Computed values

With r2SCAN+rVV10, we obtain for amorphous Si56Y31B13 oxide (remark: a learned potential made the glass; this method failed its lab check; its conductivities tend to be low) a κ at 300 K in the Allen-Feldman model of 0.742 W/(m K) and a thermal diffusivity (300 K) of 0.374 mm²/s.
With r2SCAN+rVV10, we obtain for amorphous 75.3SiO$_{2}$–12.4ZrO$_{2}$–9.3TiO$_{2}$–3.1B$_{2}$O$_{3}$ (mol%) (remark: a learned potential made the glass; this method failed its lab check; its conductivities tend to be low) a κ at 300 K in the Allen-Feldman model of 0.787 W/(m K) and a thermal diffusivity (300 K) of 0.446 mm²/s.
Calculations on a-Al$_{0.48}$Hf$_{0.42}$Si$_{0.05}$Zr$_{0.05}$O$_{1.012}$N$_{0.499}$ with r2SCAN+rVV10 (remark: a learned potential made the glass; this method failed its lab check; its conductivities tend to be low) yield a κ at 300 K in the Allen-Feldman model of 0.811 W/(m K) and a thermal diffusivity (300 K) of 0.340 mm²/s.
With r2SCAN+rVV10, we obtain for amorphous Sn52Zn28Ge20 oxide (remark: a learned potential made the glass; this method failed its lab check; its conductivities tend to be low) a κ at 300 K in the Allen-Feldman model of 0.758 W/(m K) and a thermal diffusivity (300 K) of 0.305 mm²/s.
With r2SCAN+rVV10, we obtain for a-As$_{5}$Te$_{58}$S$_{37}$ (remark: a learned potential made the glass; this method failed its lab check; its conductivities tend to be low) a κ at 300 K in the Allen-Feldman model of 0.143 W/(m K) and a thermal diffusivity (300 K) of 0.117 mm²/s.
Calculations on a-Ge$_{17}$Se$_{74}$Te$_{9}$ with r2SCAN+rVV10 (remark: a learned potential made the glass; this method failed its lab check; its conductivities tend to be low) yield a κ at 300 K in the Allen-Feldman model of 0.128 W/(m K) and a thermal diffusivity (300 K) of 0.102 mm²/s.
With r2SCAN+rVV10, we obtain for a-As$_{29}$Ga$_{18}$S$_{53}$ (remark: a learned potential made the glass; this method failed its lab check; its conductivities tend to be low) a κ at 300 K in the Allen-Feldman model of 0.226 W/(m K) and a thermal diffusivity (300 K) of 0.148 mm²/s.
With r2SCAN+rVV10, we obtain for amorphous 65.9ZnO–13.6Ga$_{2}$O$_{3}$–20.5SiO$_{2}$ (mol%) (remark: a learned potential made the glass; this method failed its lab check; its conductivities tend to be low) a κ at 300 K in the Allen-Feldman model of 0.694 W/(m K) and a thermal diffusivity (300 K) of 0.281 mm²/s.
With r2SCAN+rVV10, we obtain for amorphous 38.9ZrO$_{2}$–29.2TiO$_{2}$–23.8HfO$_{2}$–8.1Y$_{2}$O$_{3}$ (mol%) (remark: a learned potential made the glass; this method failed its lab check; its conductivities tend to be low) a κ at 300 K in the Allen-Feldman model of 0.948 W/(m K) and a thermal diffusivity (300 K) of 0.378 mm²/s.
Calculations on amorphous 50.3TiO$_{2}$–17Nb$_{2}$O$_{5}$–32.7SiO$_{2}$ (mol%) with r2SCAN+rVV10 (remark: a learned potential made the glass; this method failed its lab check; its conductivities tend to be low) yield a κ at 300 K in the Allen-Feldman model of 0.879 W/(m K) and a thermal diffusivity (300 K) of 0.401 mm²/s.
With r2SCAN+rVV10, we obtain for a-B$_{74}$N$_{26}$ (2.911 g/cm3) (remark: a learned potential made the glass; this method failed its lab check; its conductivities tend to be low) a κ at 300 K in the Allen-Feldman model of 2.05 W/(m K) and a thermal diffusivity (300 K) of 0.762 mm²/s.
Calculations on amorphous 68.4ZnO–18.7WO$_{3}$–9.3MgO–3.6Ga$_{2}$O$_{3}$ (mol%) with r2SCAN+rVV10 (remark: a learned potential made the glass; this method failed its lab check; its conductivities tend to be low) yield a κ at 300 K in the Allen-Feldman model of 0.663 W/(m K) and a thermal diffusivity (300 K) of 0.262 mm²/s.
Calculations on amorphous Si78La22 oxide with r2SCAN+rVV10 (remark: a learned potential made the glass; this method failed its lab check; its conductivities tend to be low) yield a κ at 300 K in the Allen-Feldman model of 0.698 W/(m K) and a thermal diffusivity (300 K) of 0.381 mm²/s.
With r2SCAN+rVV10, we obtain for a-Ge$_{25}$Sb$_{17}$As$_{14}$Se$_{44}$ (remark: a learned potential made the glass; this method failed its lab check; its conductivities tend to be low) a κ at 300 K in the Allen-Feldman model of 0.170 W/(m K) and a thermal diffusivity (300 K) of 0.122 mm²/s.
Calculations on amorphous 48.1Ta$_{2}$O$_{5}$–40ZrO$_{2}$–11.9SiO$_{2}$ (mol%) with r2SCAN+rVV10 (remark: a learned potential made the glass; this method failed its lab check; its conductivities tend to be low) yield a κ at 300 K in the Allen-Feldman model of 0.757 W/(m K) and a thermal diffusivity (300 K) of 0.334 mm²/s.
Calculations on amorphous 78In$_{2}$O$_{3}$–22Ga$_{2}$O$_{3}$ (mol%) with r2SCAN+rVV10 (remark: a learned potential made the glass; this method failed its lab check; its conductivities tend to be low) yield a κ at 300 K in the Allen-Feldman model of 0.792 W/(m K) and a thermal diffusivity (300 K) of 0.316 mm²/s.
With r2SCAN+rVV10, we obtain for a-C$_{85}$Si$_{10}$H$_{5}$ (2.803 g/cm3) (remark: a learned potential made the glass; this method failed its lab check; its conductivities tend to be low) a κ at 300 K in the Allen-Feldman model of 1.53 W/(m K) and a thermal diffusivity (300 K) of 0.755 mm²/s.
Calculations on amorphous 70.1ZnO–9.6In$_{2}$O$_{3}$–16.9GeO$_{2}$–3.4Ga$_{2}$O$_{3}$ (mol%) with r2SCAN+rVV10 (remark: a learned potential made the glass; this method failed its lab check; its conductivities tend to be low) yield a κ at 300 K in the Allen-Feldman model of 0.742 W/(m K) and a thermal diffusivity (300 K) of 0.283 mm²/s.
Calculations on amorphous 41.8Y$_{2}$O$_{3}$–58.2SiO$_{2}$ (mol%) with r2SCAN+rVV10 (remark: a learned potential made the glass; this method failed its lab check; its conductivities tend to be low) yield a κ at 300 K in the Allen-Feldman model of 0.769 W/(m K) and a thermal diffusivity (300 K) of 0.349 mm²/s.
With r2SCAN+rVV10, we obtain for a-Si$_{38}$Ge$_{31}$Se$_{31}$ (remark: a learned potential made the glass; this method failed its lab check; its conductivities tend to be low) a κ at 300 K in the Allen-Feldman model of 0.262 W/(m K) and a thermal diffusivity (300 K) of 0.172 mm²/s.
Calculations on amorphous 34.2La$_{2}$O$_{3}$–56.4ZrO$_{2}$–9.4GeO$_{2}$ (mol%) with r2SCAN+rVV10 (remark: a learned potential made the glass; this method failed its lab check; its conductivities tend to be low) yield a κ at 300 K in the Allen-Feldman model of 0.774 W/(m K) and a thermal diffusivity (300 K) of 0.347 mm²/s.
Calculations on amorphous C41Si30H20N9 at 2.098 g/cm³ with r2SCAN+rVV10 (remark: a learned potential made the glass; this method failed its lab check; its conductivities tend to be low) yield a κ at 300 K in the Allen-Feldman model of 0.797 W/(m K) and a thermal diffusivity (300 K) of 0.456 mm²/s.
Calculations on amorphous 80.2TiO$_{2}$–19.8Bi$_{2}$O$_{3}$ (mol%) with r2SCAN+rVV10 (remark: a learned potential made the glass; this method failed its lab check; its conductivities tend to be low) yield a κ at 300 K in the Allen-Feldman model of 0.867 W/(m K) and a thermal diffusivity (300 K) of 0.356 mm²/s.
Calculations on a-Si$_{63}$N$_{37}$ (2.482 g/cm3) with r2SCAN+rVV10 (remark: a learned potential made the glass; this method failed its lab check; its conductivities tend to be low) yield a κ at 300 K in the Allen-Feldman model of 0.892 W/(m K) and a thermal diffusivity (300 K) of 0.502 mm²/s.
With r2SCAN+rVV10, we obtain for a-Sb$_{28}$Se$_{52}$S$_{20}$ (remark: a learned potential made the glass; this method failed its lab check; its conductivities tend to be low) a κ at 300 K in the Allen-Feldman model of 0.167 W/(m K) and a thermal diffusivity (300 K) of 0.123 mm²/s.
With r2SCAN+rVV10, we obtain for amorphous 51.5Nb$_{2}$O$_{5}$–48.5TiO$_{2}$ (mol%) (remark: a learned potential made the glass; this method failed its lab check; its conductivities tend to be low) a κ at 300 K in the Allen-Feldman model of 0.867 W/(m K) and a thermal diffusivity (300 K) of 0.391 mm²/s.
With r2SCAN+rVV10, we obtain for amorphous Al85Si15 oxynitride with 50% N (remark: a learned potential made the glass; this method failed its lab check; its conductivities tend to be low) a κ at 300 K in the Allen-Feldman model of 1.50 W/(m K) and a thermal diffusivity (300 K) of 0.635 mm²/s.
With r2SCAN+rVV10, we obtain for a-B$_{71}$N$_{29}$ (2.458 g/cm3) (remark: a learned potential made the glass; this method failed its lab check; its conductivities tend to be low) a κ at 300 K in the Allen-Feldman model of 1.72 W/(m K) and a thermal diffusivity (300 K) of 0.732 mm²/s.
With r2SCAN+rVV10, we obtain for amorphous 31.9In$_{2}$O$_{3}$–33.3SnO$_{2}$–27.8ZnO–6.9Ga$_{2}$O$_{3}$ (mol%) (remark: a learned potential made the glass; this method failed its lab check; its conductivities tend to be low) a κ at 300 K in the Allen-Feldman model of 0.771 W/(m K) and a thermal diffusivity (300 K) of 0.306 mm²/s.
Calculations on amorphous 76SnO$_{2}$–24SiO$_{2}$ (mol%) with r2SCAN+rVV10 (remark: a learned potential made the glass; this method failed its lab check; its conductivities tend to be low) yield a κ at 300 K in the Allen-Feldman model of 0.668 W/(m K) and a thermal diffusivity (300 K) of 0.297 mm²/s.
Calculations on amorphous 54.2ZnO–20.5In$_{2}$O$_{3}$–25.3SnO$_{2}$ (mol%) with r2SCAN+rVV10 (remark: a learned potential made the glass; this method failed its lab check; its conductivities tend to be low) yield a κ at 300 K in the Allen-Feldman model of 0.805 W/(m K) and a thermal diffusivity (300 K) of 0.309 mm²/s.
With r2SCAN+rVV10, we obtain for amorphous 57.1ZnO–16.1In$_{2}$O$_{3}$–18.6ZrO$_{2}$–8.1Ga$_{2}$O$_{3}$ (mol%) (remark: a learned potential made the glass; this method failed its lab check; its conductivities tend to be low) a κ at 300 K in the Allen-Feldman model of 0.829 W/(m K) and a thermal diffusivity (300 K) of 0.318 mm²/s.